Computed values

the gas-phase ion-pair formation e⁻ + CHF2I → CHF2⁺ + I⁻ + e⁻ | r2SCAN-D4//ωB97X-D3(BJ) (remark: not checked against measurements) | thermochemical threshold energy at 0 K 7.97 eV
gas-phase dissociative electron attachment e⁻ + Zn(OH)(Me-amd) → Zn(Me-amd)⁻ (rearranged) + OH, Me-amd: N,N'-dimethylacetamidinato | ωB97M-V//ωB97X-D3(BJ) (remark: not checked against measurements) | thermochemical threshold energy at 0 K 2.89 eV
dissociative attachment of a free electron to Ir(O)H2 (gas phase, products IrH2⁻ and O) | r2SCAN-D4//ωB97X-D3(BJ) (remark: not checked against measurements; a ground state's spin is unsure) | thermochemical threshold energy at 0 K 4.04 eV
the gas-phase ion-pair formation e⁻ + GeCl(OH)2 → GeCl(OH)⁺ + OH⁻ + e⁻ | PBE0-D3(BJ)//ωB97X-D3(BJ) (remark: not checked against measurements) | thermochemical threshold energy at 0 K 10.40 eV
dissociative electron attachment to gas-phase B(NH2) giving B⁻ + NH2 | r2SCAN-D4//ωB97X-D3(BJ) (remark: not checked against measurements) | thermochemical threshold energy at 0 K 4.85 eV
gas-phase dissociative electron attachment e⁻ + Si(nPr)F3 → SiF3⁻ + nPr | CCSD(T)//ωB97X-D3(BJ) (remark: not checked against measurements) | thermochemical threshold energy at 0 K 1.84 eV
NH2⁻ + InCl2 fragmentation channel in DEA to gaseous InCl2(NH2) | ωB97M-V//ωB97X-D3(BJ) (remark: not checked against measurements) | thermochemical threshold energy at 0 K 2.28 eV
dissociative ionization of gaseous HfCl(NH2)3 by electron impact to give HfCl(NH2)2 + NH2⁺ + 2 e⁻ | r2SCAN-D4//ωB97X-D3(BJ) (remark: not checked against measurements) | thermochemical threshold energy at 0 K 15.50 eV